First-principles data

DFT-PBEsol run on tetragonal CuInSn2P4 (space group I-4, No. 82) finished: atomic volume = 23.1 Å³/atom
DFT-PBE run on orthorhombic Li3PS2Se2 (space group Fmm2, No. 42), -1.5% uniaxial strain along [001] finished: atomic volume = 21.7 Å³/atom
DFT-PBE run on trigonal Ga2AlSb3 (space group P3m1, No. 156), P3m1 order with 17% unlike pairs finished: atomic volume = 30.1 Å³/atom
DFT-PBEsol run on Mg4Zn3O7 (space group R-3m), +1.5% uniaxial strain along [0001] finished: atomic volume = 9.6 Å³/atom